When rhombohedral AlGaAsSb [R3m] (+3% shear strain between [1-100] and [11-20]) is calculated with HSE06@PBE, the computed min. direct gap is 0.910 eV.
When rhombohedral LaAlO3 [R-3c] (+3% biaxial strain in the (11-20) plane) is calculated with HSE06@PBE, the computed min. direct gap is 5.145 eV. Experimentally, unstrained LaAlO3 (perovskite, R-3c) has a band gap of 5.6 eV.
We ran AM05 on rhombohedral ScY2LaO6 [R3] (+2% uniaxial strain along [11-20], other dimensions held) and found that its computed min. direct gap is 4.287 eV.
We ran DFT-PBE on tetragonal SnZrPb2O6 [P4mm] and found that its computed min. direct gap is 2.592 eV.